Simulation summary

According to PBEsol on HSE06 geometries, La on Zr's site next to N on O's site in monoclinic ZrO2 in P21/c (charge +1, spin 1/2, on the O site with 3 Zr at a mean 2.09 Å, about C1 symmetry, nucleus: Zr with 7 O at 2.06 to 2.33 Å, 3.22 Å from the atom with the most spin) has a ⁹¹Zr quadrupole coupling constant C_Q of -49.9 MHz and a site spin magnetisation (Voronoi-cell integration) of 0.009 electrons.
According to r2SCAN on HSE06 geometries, the complex formed by a W atom occupying a Hf lattice site and an Al atom occupying a Zr lattice site in hafnium zirconate in Pc (polar orthorhombic phase, Hf and Zr in alternate (001) planes, charge 0, spin 1/2, about C1 symmetry, nucleus: Zr with 7 O at 2.03 to 2.31 Å, 3.45 Å from the atom with the most spin) (remark: not checked against measurements) has a ⁹¹Zr quadrupole coupling constant C_Q of 19.9 MHz.